Computed values

the reaction Ru(dmbd)(CO)3* → Ru(dmbd)(CO)2* + CO* on Ru(10-15) (dmbd: 2,3-dimethylbutadiene) was studied in optB88-vdW//rev-vdW-DF2 (remark: the same calculation in rev-vdW-DF2 missed its lab check; an earlier saddle may be higher; it probably has a faster way to split), where its Ea from the adsorbed reactant equals 0.09 eV and its energy of the activated complex relative to the reactant in the gas phase equals -4.58 eV.
Within optB88-vdW//rev-vdW-DF2, the conversion of Ir(acac)(CO)2* to co-adsorbed Ir(acac)(CO)* and CO* on Ir(211) covered beforehand with 7.7 NH per nm² (1.82 nm² cell, acac: acetylacetonate) (remark: the same calculation in rev-vdW-DF2 missed its lab check on clean surfaces' barriers; it may split as it lands; the barrier may be far too high, as the path may not begin at the reactant's lowest pose; the surface itself rearranges; the layer rearranges into a higher form than its reference, and a lower one may exist) is found to have an Ea from the adsorbed reactant of 0.61 eV.
Within RPBE//rev-vdW-DF2, the reaction CH2* → CH* + H* on Al-terminated NiAl(100) is found to have an Ea from the adsorbed reactant of 1.71 eV.
Within r2SCAN+rVV10//rev-vdW-DF2, the elementary step CH3CH2OH* → CH2CH2OH* + H* on N(CH3)2-covered Mo(110) with 4.5 preadsorbed N(CH3)2 per nm² (surface cell area 1.12 nm²) (remark: the same calculation in rev-vdW-DF2 missed its lab check on clean surfaces' barriers; the layer rearranges into a higher form than its reference, and a lower one may exist) is found to have an Ea from the adsorbed reactant of 0.99 eV, a reverse barrier referenced to the products adsorbed separately of 1.32 eV and an energy of the activated complex relative to the reactant in the gas phase of 0.63 eV.
the reaction Ni(iPr-dad)2* → Ni(CH3CH(CH3)NCHCHNC(CH3)CH3)(iPr-dad)* + H* on Ni/Si-terminated NiSi(111) precovered with 2.6 H per nm² (1.54 nm² cell, iPr-dad: 1,4-diisopropyl-1,4-diazabutadiene) was studied in rev-vdW-DF2 (remark: this method missed its lab check on clean surfaces' barriers), where its Ea from the adsorbed reactant equals 0.45 eV.
the reaction Si2Cl6* → 2 SiCl3* on Si-terminated C54-TiSi2(111) precovered with 3.3 (Cp) per nm² (1.82 nm² cell) was studied in RPBE//rev-vdW-DF2 (remark: only an estimate, as no saddle converged; the reactant is unbound in this method, so this means little), where its Ea from the adsorbed reactant equals 2.47 eV.
Within optB88-vdW//rev-vdW-DF2, the reaction Ni(EtCp)2* → Ni(EtCp)* + (EtCp)* on Al-terminated Ni2Al3(10-11) (remark: the same calculation in rev-vdW-DF2 missed its lab check; DFT didn't follow the whole path; the saddle is mainly another motion than the bond's breaking) is found to have an Ea from the adsorbed reactant of 0.87 eV and an energy of the activated complex relative to the reactant in the gas phase of -1.33 eV.
the reaction Cu(dmap)2* → Cu(dmap)* + dmap* on Al-terminated θ-CuAl2(001) precovered with 10.9 O per nm² (1.83 nm² cell, dmap: 1-dimethylamino-2-propoxide) was studied in r2SCAN+rVV10//rev-vdW-DF2 (remark: the same calculation in rev-vdW-DF2 missed its lab check on clean surfaces' barriers; the surface itself rearranges; the layer rearranges into a higher form than its reference, and a lower one may exist; an adsorbed state may be short-lived; it may split as it lands; the layer has a lower arrangement that the search missed), where its Ea from the adsorbed reactant equals 0.54 eV.
the elementary step CH3CH2OH* ⟶ CH2CH2OH* + H* on a Rh(111) surface precovered with hexafluoroacetylacetonate at 1.3 nm⁻² (1.57 nm² cell, hfac: hexafluoroacetylacetonate) was studied in optB88-vdW//rev-vdW-DF2 (remark: the same calculation in rev-vdW-DF2 missed its lab check on clean surfaces' barriers), where its Ea from the adsorbed reactant equals 0.79 eV and its reverse barrier referenced to the products adsorbed separately equals 0.62 eV.
the reaction Ru(C6H6)(chd)* → Ru(chd)* + C6H6* on Al-terminated RuAl(100) precovered with 22.3 Ru per nm² (1.61 nm² cell, chd: 1,3-cyclohexadiene) was studied in rev-vdW-DF2 (remark: this method missed its lab check on clean surfaces' barriers; the surface itself rearranges; an adsorbate's ring lies on the surface, and has nearly left its metal; it may split as it lands; the saddle has no imaginary mode on a rigid slab; the program warned about an electronic state; the search may have missed a lower arrangement of the layer; an earlier saddle may be higher), where its Ea from the adsorbed reactant equals 0.18 eV.
the reaction Ni(CH2CHCH2)(Cp)* → Ni(CH2CCH2)(Cp)* + H* on Si-terminated NiSi2(111) precovered with 5.2 I per nm² (surface cell area 1.15 nm²) was studied in r2SCAN+rVV10//rev-vdW-DF2 (remark: the same calculation in rev-vdW-DF2 missed its lab check on clean surfaces' barriers), where its Ea from the adsorbed reactant equals 1.00 eV.
Within rev-vdW-DF2, Si2H6* dissociation to SiH3SiH2* + H* over Si-precovered, Si-terminated tetragonal WSi2(112) (14.5 adatoms/nm²) (surface cell area 1.24 nm²) (remark: this method missed its lab check on clean surfaces' barriers; the surface itself rearranges; the layer rearranges into a lower form than its reference; an adsorbed state may be short-lived; the search may have missed a lower arrangement of the layer) is found to have an Ea from the adsorbed reactant of 0.36 eV.
ZrI* → Zr* + I* on D0₂₃-ZrAl3(110), Al termination was studied in RPBE//rev-vdW-DF2, where its Ea from the adsorbed reactant equals 1.00 eV.
the reaction Ta((CH3)3CN)* → Ta* + (CH3)3CN* on Al-terminated Al3Ta(110) precovered with 17.2 Al per nm² (surface cell area 1.4 nm²) was studied in r2SCAN+rVV10//rev-vdW-DF2 (remark: the same calculation in rev-vdW-DF2 missed its lab check on clean surfaces' barriers; the surface itself rearranges; the layer rearranges into a higher form than its reference, and a lower one may exist; an adsorbed state may be short-lived; the barrier may be far too high, as the path may not begin at the reactant's lowest pose; a lower path, on which other bonds change too, may exist; only an estimate, as no saddle converged), where its Ea from the adsorbed reactant equals 2.30 eV.
the reaction Co(iPr-amd)2* → Co(CH3CH(CH3)NC(CH3)NC(CH3)CH3)(iPr-amd)* + H* on Co/Si-terminated CoSi(100) precovered with 0.6 iPr-amd per nm² (1.56 nm² cell, iPr-amd: N,N'-diisopropylacetamidinate) was studied in optB88-vdW//rev-vdW-DF2 (remark: the same calculation in rev-vdW-DF2 missed its lab check on clean surfaces' barriers; an adsorbed state may be short-lived; DFT didn't follow the whole path), where its Ea from the adsorbed reactant equals 1.58 eV.
Within rev-vdW-DF2, the loss of one F atom from adsorbed HfNF3 to the Hf/N-terminated HfN(100) surface, leaving HfNF2* and F* (remark: this method missed its lab check) is found to have an Ea from the adsorbed reactant of 1.23 eV.